With r2SCAN meta-GGA, we obtain for the (101) surface of YHf2WRe5 (space group C2221) a γ_surf of 2.92 J/m^2.
With r2SCAN meta-GGA, we obtain for the (015) surface of Ta3Ni4Be2Si2 (space group Immm) (no spin) a γ_surf of 2.65 J/m^2.
Calculations on the (001) BaSiO₃ surface (space group Pnma) with r2SCAN meta-GGA yield a γ_surf of 0.74 J/m^2.
With r2SCAN meta-GGA, we obtain for the (010) surface of orthorhombic ZnSiN2 (space group Pna21) a γ_surf of 2.24 J/m^2.